First-principles data

SiH3Cl adsorbed on H/Si(110) (1 H on each first-layer Si) (lateral cell area 1.25 nm², under 10 Pa of gas) was studied in transition-state theory on ωB97M-V//r2SCAN+rVV10 (remark: not checked against measurements), where its log10 of the equilibrium fractional coverage by the intact molecule, ignoring reactions (250 °C) equals -8.8.

the gas-phase dissociative electron attachment e⁻ + TiClI → TiI⁻ + Cl was studied in PBE0-D3(BJ)//ωB97X-D3(BJ) (remark: not checked against measurements), where its thermochemical threshold energy at 0 K equals 3.82 eV.